ordered SnS₀.₅Se₁.₅ in Pc, monoclinic, sheet, 2 layers by rev-vdW-DF2 (remark: doubtful) → electron affinity 5.45 eV
WIrO₄ in Cmmm, orthorhombic, (100) facet, 9.8 Å film by PBE → density of states within about 0.2 eV of the Fermi level 0.583 states/eV per atom
In₂Al₂AsSb₃ in Pm, monoclinic by PET-OMAD-S (machine-learned potential) → transverse speed of sound in a polycrystal 2.100 km/s, elastic Debye temperature 224.9 K
B1 lead monoselenide, (001) facet, 9.3 Å film by PBE → surface energy 0.22 J/m²
ordered Hf₀.₅Zr₀.₅Br₄ in P2, monoclinic, neutral Br vacancy (site 2 of 4), 30-atom cell, from the pure elements by MACE-MPA-0 (machine-learned potential) (remark: doubtful: it includes the strain energy of another functional's geometry) → formation energy 2.35 eV
Ge₄SSeTe₂ in Pm, monoclinic by PET-OMat-S (machine-learned potential) (remark: doubtful: it includes the strain energy of another functional's geometry) → formation energy -0.13 eV per atom
iron platinum, (110) film, about 8 Å thick by PBE → work function 4.94 eV
Ta2PdS6 in C2/m, sheet, 1 layer by PBE+D3(BJ) → formation energy -0.85 eV per atom